DFT results

We ran rev-vdW-DF2 on atomic H adsorbed on the Al/Cu-terminated (001) surface of η2-CuAl (axis setting b < c < a) (1.23 nm² cell) and found that its work function (0.8 per nm²) is 4.33 eV, its mean Bader charge per adsorbate (0.8 per nm²) is -0.71 e, its work function (4.1 per nm²) is 4.75 eV, its mean Bader charge per adsorbate (4.1 per nm²) is -0.62 e, its work function (6.5 per nm²) is 5.04 eV and its mean Bader charge per adsorbate (6.5 per nm²) is -0.60 e.
We ran PBEsol on rescaled r²SCAN geometries on a substrate-free layer, 1.82 nm thick, parallel to the (111) plane of cubic Al1 Os1 in Pm-3m, #221 (21 atomic layers, both faces Al-terminated) (remark: this method missed its lab check on elements' work functions) and found that its work function is 4.78 eV.
We ran PBEsol on rescaled r²SCAN geometries on a substrate-free layer, 0.84 nm thick, parallel to the (10-10) plane of hexagonal MoP (molybdenum phosphide) in P-6m2, #187 (6 atomic layers, unlike faces with the top one P-terminated, with 9.7 O atoms/nm² adsorbed in an ordered layer on the top face) (remark: this method missed its lab check on elements' work functions) and found that its work function (mean of the top and bottom faces) is 5.60 eV.
When an adlayer of Al(CH3) on Al/Ru-terminated RuAl(110) (1.01 nm² cell) is calculated with rev-vdW-DF2 (remark: lies above a mixture of thinner and denser layers in rev-vdW-DF2), the work function (2.0 per nm²) is 4.62 eV, the mean Bader charge per adsorbate (2.0 per nm²) is 1.07 e, the work function (3.9 per nm²) is 4.56 eV, the mean Bader charge per adsorbate (3.9 per nm²) is 1.09 e, the work function (5.9 per nm²) is 4.62 eV and the mean Bader charge per adsorbate (5.9 per nm²) is 1.05 e.